| Crystal | Space group | System | Functional | Remark | Result |
|---|---|---|---|---|---|
| tetragonal (P42/nmc) HfO2:Nd with Nd at a cation-site fraction of 6.25% and compensating V_O at an O-site fraction of 1.56% | - | film constrained in plane to the (111) net of the polar phase, biaxially strained by +2%, own lowest-energy orientation, alloy modeled by one Hf30Nd2O63 SQS | HSE06 on r2SCAN+rVV10 geometries | not checked against measurements; the tetragonal cell is distorted, and is tetragonal only on average; 4f levels left out | highest occupied level relative to that of the polar Pca2_1 film, aligned at the anions -0.04 eV; ΔE_CBM vs polar Pca21 film (anion alignment) 1.02 eV |
| bare hexagonal La2O3(0001) | - | ordered monolayer of the thiol C18H38S (R-SH → RS* + H*, R = octadecyl, H* on a surface anion) | r2SCAN+rVV10 on rev-vdW-DF2 geometries | not checked against measurements; a small difference, which magnifies errors; at one density or more, includes a rearrangement of the surface | reaction energy ΔEr per molecule inserted into the monolayer (from 2.99 to 3.74 molecules/nm², negative if downhill) -3.7 eV; reaction energy ΔEr per molecule inserted into the monolayer (from 3.74 to 4.99 molecules/nm², negative if downhill) -0.3 eV |
| SiO2 on Si0.5Ge0.5(001) strained to Si | - | O atom (bonded to 2 Si at 1.63 to 1.64 Å with an angle of 132°; 2.5 Å from the defect's centre; 2.8 Å into the amorphous SiO2 from the interface) at an O vacancy (charge 0; 2.7 Å into the amorphous SiO2 from the interface) in a stack | hybrid DFT (HSE06) | one small model of the interface; the alloy is an ordered stand-in | ground-state IAO charge of O -0.92 e |
| Si–Si bond rupture in aqueous medium with HF as the etching species (silicon represented by the cluster SiF3–SiH2SiH3) | - | 3 added explicit waters, c(etchant) = 1 mol/L, along the associative path | ωB97M-V/SMD//B3LYP-D4 | this method missed its lab check; B3LYP-D4 and ωB97M-V disagree, so the saddle may be misplaced | in vacuo electronic energy contribution to the free energy of activation at 25 °C 81.4 kJ/mol; continuum solvation contribution to the Gibbs energy of activation at 25 °C -34.8 kJ/mol; vibrational zero-point term in the activation Gibbs energy at T = 25 °C -0.4 kJ/mol; thermal correction to ΔH‡ at 25 °C (ZPE not included) 3.2 kJ/mol; ΔG‡ − ΔH‡ at 25 °C (entropic term, −TΔS‡) 42.9 kJ/mol |
| aluminum nitride (AlN) | - | hafnium-vacancy pair (Hf_Al–V_N), charge 0, spin 1, about Cs symmetry, nucleus: N with 4 Al at 1.87 to 1.92 Å, 3.63 Å from the atom with the most spin, mean of 2 alike | hybrid DFT (HSE06) | - | p-orbital spin population in the atom's PAW sphere 0.030 electrons |
| ordered Mg0.25Zn0.75Se | P-43m, #215 | boron on the magnesium site, chemically ordered alloy, elemental reservoirs (Δμi = 0 for all species) | rev-vdW-DF2 with HSE06 band edges | not checked against measurements | formation energy ΔEf with the Fermi level at the center of the bandgap 3.14 eV; equilibrium charge state for a mid-gap Fermi level 1 e |
| m-zirconium dioxide | - | carbon-carbon pair (C_O–C_O), charge -1, spin 1/2, on the O site with 4 Zr at a mean 2.21 Å and the O site with 3 Zr at a mean 2.09 Å, about C1 symmetry, nucleus: Zr with 6 O at 2.03 to 2.51 Å and 1 C at 2.26 Å, 2.26 Å from the atom with the most spin | PBEsol on HSE06 geometries | hardly checked against measurements for such a metal; this charge is never the stable one; the orbital term is left out, and may be large; the isotropic part lacks core polarization | ⁹¹Zr anisotropic hyperfine coupling constant b (A∥ = a + 2b) 4.03 MHz |
| sapphire (aluminum oxide) | - | carbon-fluorine pair (C_Al–F_O), charge +3, spin 1/2, about C1 symmetry, nucleus: C with 3 O at 1.29 to 1.30 Å, part of the defect, 2.85 Å from the atom with the most spin | hybrid DFT (HSE06) | - | principal ¹³C hyperfine coupling constant of smallest magnitude -0.86 MHz; intermediate-magnitude principal value of the ¹³C hyperfine tensor -0.91 MHz; largest-magnitude principal component of the carbon-13 HFC tensor 1.55 MHz; core contribution to A_iso(¹³C) -0.10 MHz |